First-principles data

With r²SCAN+rVV10, we obtain for CuK₅Sb₂ (No. 166) an electron band mass of 0.23 mₑ.